Calculated properties

- AgRhIrO₆ [No. 163]: r²SCAN field gradient's asymmetry (Ag) 0.20, field gradient Vzz (Ir) 4.40 ×10²¹ V/m², field gradient's asymmetry (Ir) 0.29
- BaSr₆Ir [No. 15]: r²SCAN field gradient Vzz (Ba) 0.27 ×10²¹ V/m², field gradient's asymmetry (Ba) 0.39, quadrupole coupling size (Ba) 1.53 MHz, highest NQR line (Ba) 0.784 MHz, field gradient Vzz (Ir) -2.91 ×10²¹ V/m², field gradient's asymmetry (Ir) 0.72
- Ni₂Rh₄IrPt₂ [No. 12], recoil-free γ-ray resonance absorption by iridium-193: r²SCAN quadrupole splitting (Ir) -0.92 mm/s, field gradient Vzz (Ir) -5.37 ×10²¹ V/m², field gradient's asymmetry (Ir) 0.82
- La₂IrSi [No. 38], recoil-free γ-ray resonance absorption by iridium-193: r²SCAN quadrupole splitting (Ir) -4.67 mm/s, field gradient Vzz (Ir) -30.0 ×10²¹ V/m², field gradient's asymmetry (Ir) 0.22
- Ba₄Zr₃O₁₀ [No. 139], chlorine replacing oxygen, crystallographic site 4e at (0, 0, 0.21), synthesis conditions most favoring the defect: r2SCAN with HSE06 band edges (remark: further charges may be stable) formation energy with Fermi level at valence band top (charge 0) 1.99 eV
- Zr(C₂O₄)(OH)₂ [No. 15], for T = 300 K: r²SCAN median free path (heat carriers) 26 nm, median lifetime (heat carriers) 7.4 ps
- Tl3ErBi2S6 [C2/m]: HSE06 (remark: 4f levels left out) calculated band gap with spin-orbit coupling 1.15 eV, calculated least direct gap with spin-orbit coupling 1.56 eV
- 3R-LaCuO₂, p-type transport: HSE06 + SOC Seebeck coefficient at 600 K (doping 1e+18 per cm³) 842 μV/K, Seebeck coefficient at 600 K (doping 1e+19 per cm³) 643 μV/K, Seebeck coefficient at 600 K (doping 1e+20 per cm³) 445 μV/K, Seebeck coefficient at 600 K (doping 1e+21 per cm³) 247 μV/K
- Ba₄AgP [No. 123]: r²SCAN field gradient Vzz (Ba) 4.63 ×10²¹ V/m², field gradient's asymmetry (Ba) 0.53, quadrupole coupling size (Ba) 26.4 MHz, highest NQR line (Ba) 13.8 MHz, field gradient Vzz (Ag) -1.74 ×10²¹ V/m², field gradient's asymmetry (Ag) 0.00
- SrCuSb [No. 194]: GW (G0W0 from HSE06) calculated band gap 0.7 eV
- Mn5Si [Cmmm]: r2SCAN + SOC magnetic anisotropy constant 0.041 MJ/m³, magnetic anisotropy energy 0.0041 meV per magnetic atom
- TaMoCo4 [F-43m]: r²SCAN spin wave stiffness 629 meV Å², exchange stiffness 25 pJ/m